At the r2SCAN+rVV10//rev-vdW-DF2 level, N2H4 adsorbed on Ir(111) precovered with 2.5 Me-amd per nm² (1.61 nm² cell, Me-amd: N,N'-dimethylacetamidinate) (remark: the same calculation in rev-vdW-DF2 missed its lab check on clean surfaces; the clean surface's cell may differ in width) shows a ΔE_ads relative to the clean surface (positive = weaker adsorption) of 0.53 eV. According to r2SCAN on r2SCAN+rVV10 geometries, a C atom (bonded to 3 H and N; one of 4 alike) of intact adsorbed SiH2(NMe2)2 on bare, unpassivated (0001) surface of the α polymorph of Al2O3 (coverage 0.73 per nm²) (remark: partly dissociated, with a bond stretched by over 18%; a bond of the surface opens) has a ground-state Bader charge of C of 0.32 e, a final-state Bader charge of C, including the core-hole charge of -0.78 e, an adsorbate Bader electron gain in the core-hole state (overstates charge transfer) of 0.09 and a peak-to-peak variation of the initial-state carbon 1s shift among like atoms of 0.07 eV. At the DFT-PBEsol level, Mg diffusion along the Σ13 (320)[001] symmetric tilt grain boundary in fcc Cu (remark: the same calculation in r2SCAN missed its lab check) shows an energy of substitutional Mg above the most favourable Mg configuration there of 0.00 eV, a relative energy of the substitutional Mg–vacancy pair on Cu sites, referenced to the most stable Mg state there of 0.17 eV and an energy of the Mg interstitial/interstitialcy relative to the lowest-energy Mg configuration there of 0.18 eV. At the transition-state theory on rev-vdW-DF2 on r2SCAN+rVV10 geometries level, one CO2 molecule in amorphous TiSi2O6 (remark: not checked against measurements; a learned potential made the glass; may hold only below about 10^3 Pa; for the intact gas, which may also react with the glass; uncertain by an order of magnitude or more; a real film may be far more permeable; in some cells counted from a lower form of the glass) shows a log10 of the permeability coefficient in mol/(m·s·Pa) at infinite dilution and 25 °C, median over 5 simulation cells of -35.8. At the B3LYP-D4/C-PCM level, the first intermediate in the aqueous cleavage of the Si-N bond of Si(OSiH3)(NH2)2-NHSiH3 (a cluster model of silicon oxynitride) by H3PO4 with H3O⁺ (3 further explicit waters, etchant at 1 mol/L, its parts already together, associative path; at this point: adduct) shows a r(Si–N_leaving) of 1.730 Å. According to ωB97M-V//r2SCAN+rVV10, the reaction Si3H8(g) + H* → SiH3* + Si2H6(g) (exchange with a surface group; the molecule's Si atom gives one of its own H atoms to the leaving group, and takes the surface's) at a surface Si atom on (110) face of silicon capped with hydrogen atoms (1.25 nm² cell) (remark: not checked against measurements) has a forward barrier, highest climb from a minimum to a saddle point of 1.86 eV and an Ea,rev (largest minimum-to-saddle rise) of 1.89 eV. According to DFT-r2SCAN, a Zn atom (bonded to 4 O; 3.70 Å from the defect) at an O vacancy (charge 0; the missing O was bonded to 2 Ga and 2 Zn; nearest metals Ga at 1.5 Å, Ga at 1.6 Å, Zn at 2.5 Å, Zn at 2.8 Å and Zn at 3.3 Å) in amorphous In-Ga-Zn oxide (In:Ga:Zn = 1:1:4) (remark: such values missed their lab check; a learned potential made the glass; includes a lasting rearrangement of the glass) has a ⁶⁷Zn quadrupole coupling C_Q (eQV_zz/h) of 14.4 MHz and an asymmetry ηQ of the quadrupole coupling tensor of 0.22. At the r2SCAN with semicore states level, a Ga atom (bonded to 5 O at 1.81 to 2.07 Å) in gallium zinc oxide (amorphous, 1 Ga per 1 Zn) (defect-free, quenched sample 4) (remark: such values missed their lab check; a learned potential made the glass) shows a nuclear quadrupole coupling constant C_Q of ⁷¹Ga of -18.8 MHz. According to rev-vdW-DF2, the surface reaction Rh(CH2CHCH2)(CO)2_ads → Rh(CH2CHCH)(CO)2_ads + H_ads on Rh(211) with 7.5 × 10¹⁴ cm⁻² of preadsorbed CO (1.07 nm² cell) (remark: this method missed its lab check on clean surfaces' barriers; the barrier may be too high, as the path starts above the reactants' lowest state; the layer rearranges into a higher form than its reference, and a lower one may exist; it binds differently on the clean surface) has a change in transition-state energy from the clean surface, with both energies relative to the gas of 2.08 eV. According to DFT-PBEsol, the band of the rock of CH3 bonded to N (the lower in wavenumber of 2 such; 3 modes per cell) at the reacting site after the step SiMe3(NMe2) → SiMe3* + NMe2* on adsorbate-free InAs(110) (1.6 nm² cell) (remark: the product may have lower forms) has a harmonic vibrational frequency (intensity-weighted average) of 1070 cm⁻¹. According to RPBE-D3//r2SCAN+rVV10, InMe3 adsorbed on hydroxylated monoclinic ZrO2(001), with 7.5 bridging OH per nm² (coverage 0.93 per nm², intact) (remark: not checked against measurements) has a ΔE_ads (negative means binding) of -0.88 eV. At the r2SCAN molecular dynamics level, the recoil ejection of AlCl from the surface of initially clean Al(100) surface with Cl at a coverage of 12.6 × 10¹⁴ cm⁻² (kick along the outward normal to the group fragment of 1 Al and 1 Cl as a whole with ligands that it shared with its neighbours, which has 4 Al-Al and 1 Cl-Al bonds to the surface and whose Al lies 3.74 Å below the highest atom, 1.27 nm² cell at 0 K, one trajectory after a recoil of 5.922 eV) shows a magnetic moment within the fragment of 1 Al and 1 Cl's atomic spheres (at 13.66 fs) of 0.00 μB, a magnetic moment within the fragment of 1 Al and 1 Cl's atomic spheres (at 27.33 fs) of 0.00 μB, a magnetic moment within the fragment of 1 Al and 1 Cl's atomic spheres (at 40.22 fs) of 0.00 μB, a magnetic moment within the fragment of 1 Al and 1 Cl's atomic spheres (at 59.1 fs) of 0.00 μB, a magnetic moment within the fragment of 1 Al and 1 Cl's atomic spheres (at 74.43 fs) of 0.00 μB and a magnetic moment within the fragment of 1 Al and 1 Cl's atomic spheres (at 94.52 fs) of 0.00 μB. At the r2SCAN+rVV10 level, polar o-HfO2 with 6.25% of the cations replaced by Tb and 1.56% of the O sites left vacant as compensation (stress-free, one quasi-random Hf30Tb2O63 cell, single domain, axis 1 the long one and 3 along the polarization as counted from fluorite) (remark: not checked against measurements) shows a 33 component of the piezoelectric stress tensor e of -1.40 C/m2, a 31 component of the piezoelectric stress tensor e of -1.39 C/m2, a 32 component of the piezoelectric stress tensor e of -1.44 C/m2, a 15 component of the piezoelectric stress tensor e of -0.20 C/m2 and a 24 component of the piezoelectric stress tensor e of 0.60 C/m2. At the DFT-PBEsol level, gallium atoms randomly occupying tungsten lattice sites in cubic W [Im-3m] (3.0 per 100 lattice sites) shows a shortest Ga–Ga distance of 2.76 Å, a closest Ga···W contact of 2.72 Å and a shortest W–W distance of 2.66 Å. According to DD-PBE0 on HSE06 geometries, Cu at an interstitial site adjacent to S substituting for O in monoclinic HfO2 [P21/c] (charge 0, spin 1/2, on the O site with 3 Hf at a mean 2.08 Å, about C1 symmetry, nucleus: Cu with 2 O at 1.98 to 2.31 Å, 1 S at 2.20 Å and 4 Hf at 2.65 to 2.84 Å, part of the defect and with the most spin) (remark: this charge is never the stable one) has a Voronoi spin population of the atom of 0.275 electrons. At the DD-PBE0 on HSE06 geometries level, S on Ge's site next to interstitial O in diamond-cubic Ge [Fd-3m] (at the measured lattice, charge +1, spin 1/2, about C1 symmetry, nucleus: Ge with 4 Ge at 2.43 to 2.45 Å, 2.43 Å from the atom with the most spin) shows a Voronoi spin population of the atom of 0.035 electrons. At the r2SCAN molecular dynamics level, the recoil ejection of C from the surface of free sheet of graphene (kick along the outward normal to the C atom, which has 3 C-C bonds to the surface and is outermost, 3.91 nm² cell at 0 K, one trajectory after a recoil of 21.82 eV) shows a mag. moment on the C (atomic spheres, 2.92 fs) of 0.00 Bohr magnetons, a mag. moment on the C (atomic spheres, 6.14 fs) of 0.00 Bohr magnetons, a mag. moment on the C (atomic spheres, 9.32 fs) of 0.00 Bohr magnetons, a mag. moment on the C (atomic spheres, 14.07 fs) of 0.00 Bohr magnetons, a mag. moment on the C (atomic spheres, 20.46 fs) of 0.80 Bohr magnetons and a mag. moment on the C (atomic spheres, 27.24 fs) of 0.92 Bohr magnetons. According to ωB97M-V/SMD//B3LYP-D4 with no outer waters and a literature proton hydration energy, MoO2(C6H5O2)2(aq) + H2O = MoO2(C6H4O2)(C6H5O2)(H2O)⁻ + H⁺ (ligand, in any protonation state: catecholate) (remark: this method missed its lab check; the method's mean absolute error on like measurements is 4.1 log units) has a pK_a at 25 °C of -1.3 and a ΔG°_rxn(25 °C) of -7.2 kJ mol⁻¹. According to HSE06 + one-dimensional multiphonon theory, the Si vacancy adjacent to Sb substituting for Si in zinc-blende Si0.5Ge0.5 [F-43m] (an ordered alloy, net spin 0 μB at charge +1 and 1 μB at charge 0) (remark: the same atoms are lower as another defect; the spin is unsure; such values missed their lab check badly, and real capture can be far faster) has a direct MPE hole capture cross section at 300 K (initial charge 0) of 6.3e-15 cm², a direct MPE hole capture cross section at 150 K (initial charge 0) of 1.5e-15 cm², a direct MPE hole capture cross section at 450 K (initial charge 0) of 1.1e-14 cm², a hole capture coefficient Cp at 300 K by direct multiphonon capture, initial charge state 0 of 1.1e-07 cm³/s and a local Arrhenius activation energy of the cross-section for capturing a hole at charge 0, near 300 K of 0.04 eV. At the r2SCAN + T-matrix level, Pd substituting for Ga in monoclinic Ga2O3 (octahedral Ga site, charge +1) (remark: not checked against measurements; the defect's scattering is probably a little low; a charged defect's resonance can depend on the cell's size) shows a minimum resonant phonon-scattering frequency, sharp or broad, from the phase shifts δ(ω) of 5.9 THz. According to rev-vdW-DF2//r2SCAN+rVV10, the etch step (*N)ZrF3 + HF(g) + H2O(g) → *NH + H2O(g) + ZrF4(g) (HF breaking the last Zr-N back bond, with H2O as the proton's relay; once the site has reacted with 2 HF; Zr in place of the reacting Si atom; the site also has a dative bond to *NH2) on (0001)-oriented β-Si3N4 covered by NH2 and NH species at respective areal densities of 6.0 and 6.0 per nm² (1.50 nm² cell) (remark: r2SCAN+rVV10 missed its lab check on barriers; a higher saddle may lie on the way) has an intrinsic activation barrier (referenced to the adsorbed reactants) of 1.02 eV, a transition-state energy relative to the separated reactants of -0.45 eV, a backward barrier from the surface-bound products of 1.54 eV and a ΔE_overall (maximum of later-state minus earlier-state energy, incl. desorption) of 2.16 eV. At the optB88-vdW on rev-vdW-DF2 geometries level, an ordered monolayer of the amine C6H7N (R-NH2 → RNH2*, R = phenyl) on clean gold (111) surface (3.92 molecules per nm², 2 per cell) (remark: not checked against measurements; noisy by about 0.05 eV; without the herringbone reconstruction) shows a work function Φ of the uncoated substrate of 5.50 eV. According to r2SCAN ΔSCF, Ga substituting for Si adjacent to As substituting for Si in 4H-SiC (4H polytype, charge 0, on the Si site with 4 C at 1.88 to 1.89 Å and the Si site with 4 C at 1.89 to 1.90 Å, atom: As with 4 C at 1.89 to 1.93 Å, part of the defect) (remark: such values missed their lab check) has an As 3d core-level binding energy shift relative to substitutional As on the Si site in charge state +1 of -0.50 eV, an As 3d initial-state CLS vs. As_Si (q = +1) of -0.50 eV and a final-state component of the As 3d CLS (vs. As_Si with q = +1) of 0.00 eV. According to DFT-HSE06, C on O's site next to Y on Zr's site in HfZrO4 [Pc] (polar orthorhombic phase, Hf and Zr in alternate (001) planes, charge +2, spin 1/2, on the O site with 2 Hf and 2 Zr at a mean 2.19 Å, about C1 symmetry, nucleus: Hf with 6 O at 2.02 to 2.30 Å and 1 C at 2.26 Å, 2.26 Å from the atom with the most spin) (remark: the isotropic part lacks core polarization) has an isotropic component of the ¹⁷⁷Hf hyperfine tensor of 44.0 MHz and a ¹⁷⁷Hf anisotropic hyperfine parameter b (A∥ = a + 2b) of 10.9 MHz.